Computed values

* hexagonal graphite (carbon), nanosheet, 2-layer-thick film: rev-vdW-DF2 mean distance to the nearest neighbour 1.423 Å, height between the outermost atoms 3.337 Å, mean spacing of the layers 3.337 Å
* ZrPtGe2 (Pmn21), (100) surface, 8.2 Å film: PBE mean distance to the nearest neighbour 2.619 Å, distance between the film's outermost nuclei 6.569 Å, shortest distance between two atoms 2.498 Å
* Mg2O3Zn (P-3m1, #164), (10-10) surface plane, 10.3 Å thick film: LDA mean distance to the nearest neighbour 1.970 Å, distance between the film's outermost nuclei 9.324 Å, shortest distance between two atoms 1.860 Å
* cadmium telluride, (110) surface plane, 11.7 Å thick film: PBE mean distance to the nearest neighbour 2.815 Å, distance between the film's outermost nuclei 9.733 Å, shortest distance between two atoms 2.792 Å
* Au5CuSn6 (C2/m, #12), (100) surface plane, 13.2 Å thick film: PBEsol mean distance to the nearest neighbour 2.729 Å, distance between the film's outermost nuclei 11.66 Å, shortest distance between two atoms 2.608 Å
* AsHg2I (R3m, #160), (11-20) surface plane, 4.4 Å thick film: LDA mean distance to the nearest neighbour 2.570 Å, distance between the film's outermost nuclei 3.184 Å, shortest distance between two atoms 2.489 Å
* GaInAsSb (R3m), (11-20) surface, 4.4 Å film: PBE mean distance to the nearest neighbour 2.562 Å, distance between the film's outermost nuclei 3.188 Å, shortest distance between two atoms 2.441 Å
* tetragonal scheelite bismuth orthovanadate (I4_1/a, #88), (001) surface plane, 11.6 Å thick film: r2SCAN mean distance to the nearest neighbour 1.823 Å, distance between the film's outermost nuclei 10.44 Å
* copper, thin (110)-oriented layer, around 10 angstroms thick, outermost copper swapped out for nickel: PBEsol mean distance to the nearest neighbour 2.427 Å, height between the outermost atoms 8.539 Å, distance from a replaced site to the nearest atom of the rest of the film 2.385 Å
* CuSe2Tl (I-42d, #122), (110) surface plane, 4.1 Å thick film: PBEsol mean distance to the nearest neighbour 2.393 Å, distance between the film's outermost nuclei 2.445 Å, shortest distance between two atoms 2.315 Å
* S4SbV (P2/m, #10), nanosheet, 2-layer-thick film: PBE+D3(BJ) (remark: doubtful) mean distance to the nearest neighbour 2.383 Å, height between the outermost atoms 8.377 Å, mean spacing of the layers 5.469 Å
* GaInNSb (R3m, #160), (11-20) surface plane, 5.8 Å thick film: PBEsol mean distance to the nearest neighbour 2.134 Å, distance between the film's outermost nuclei 4.884 Å, shortest distance between two atoms 1.852 Å
* NbTi5 (Cm, #8), (010) surface plane, 5.7 Å thick film: PBE mean distance to the nearest neighbour 2.703 Å, distance between the film's outermost nuclei 4.354 Å, shortest distance between two atoms 2.622 Å
* magnesium silicon nitride (R3m, #160), (11-20) surface plane, 4.6 Å thick film: PBEsol mean distance to the nearest neighbour 1.761 Å, distance between the film's outermost nuclei 3.520 Å, shortest distance between two atoms 1.631 Å
* SnPt3S2Se6 (P2/m), sheet, 1 layer: PBE+D3(BJ) mean distance to the nearest neighbour 2.480 Å, height between the outermost atoms 3.128 Å, lattice constant a 3.689 Å, lattice constant b 12.73 Å
* ZrPtS2Se2 (Pm), sheet, 2 layers: PBE+D3(BJ) mean distance to the nearest neighbour 2.483 Å, height between the outermost atoms 9.144 Å, mean spacing of the layers 5.816 Å